First-principles data

crystal; symmetry; functional; result
CaPdF4; I4/mcm; HSE06, on the structure from r²SCAN+rVV10, of the electrons alone, at long wavelengths; "refractive index in HSE06 1.599; birefringence in HSE06 0.059"
Mg2SeS; P-4m2, No. 115; derived from AMSET without the carriers' screening of phonons (r²SCAN's bands fitted to HSE06's, with spin-orbit coupling), and from the phonons' Boltzmann equation (r²SCAN+rVV10); peak figure of merit with electrons at 600 K for the lattice scaled from 300 K 0.0189
MgTi2O4; I41/a, No. 88; r²SCAN+U; "largest atomic moment 0.66 μB; magnetisation 0.00 T; lead of parallel spins over the best other order -10 meV per magnetic atom"
InSbS3; P21/m, No. 11; AMSET without the carriers' screening of phonons (r²SCAN's bands fitted to HSE06's, with spin-orbit coupling); "share of polar phonons in the pure crystal's scattering of electrons at 600 K 95 %; ratio of the best axis's peak power factor with electrons at 600 K by AMSET to the worst axis's at that doping 20.1; peak power factor with electrons at 600 K by AMSET along the best axis 13.8 μW/(cm K²); conductivity with 10¹⁹ electrons per cm³ at 600 K by AMSET 33 S/cm; mobility with 10¹⁹ electrons per cm³ at 600 K by AMSET 21 cm²/(V s)"
AlHf3N2; P63/mmc, No. 194; the Boltzmann equation for a metal (r²SCAN, scaled by Ziman's formula, with PBEsol's spin-orbit correction); phonon-limited resistivity at 77 K by Ziman's formula in r2SCAN, with any correction for spin-orbit coupling 6.89 μΩ cm
Pd5CdSb; P4/mmm, No. 123; r²SCAN; net magnetic moment 0.00 μB/atom
Fe3GaN; R-3m, No. 166; r²SCAN; net magnetic moment 0.00 μB/atom
Bi4GeS4; P-3m1, No. 164; r²SCAN+D4; "shear modulus 16 GPa; Young's modulus 42 GPa"